DFT results

Calculations on Al on In's site in zinc-blende InP [F-43m] (neutral, 1e20 defects/cm³, 300 K, relaxation-time approximation) with PBEsol (partly with r2SCAN force constants) + T-matrix and Boltzmann transport (remark: the same calculation in r2SCAN missed its lab check) yield a vibrational frequency below which modes carry 50% of the phonon heat flux of 1.2 THz and a phonon MFP at 50% thermal conductivity accumulation of 470 nm.
With PBEsol (partly with r2SCAN force constants) + T-matrix and Boltzmann transport, we obtain for W at an interstitial site in 2H-aluminium nitride (1e20 neutral defects per cm³ at 300 K, in the relaxation time approximation) (remark: the same calculation in r2SCAN missed its lab check; from a small supercell, whose images affect the defect strongly) a vibrational frequency below which modes carry 50% of the phonon heat flux of 4.4 THz and a phonon MFP at 50% thermal conductivity accumulation of 51 nm.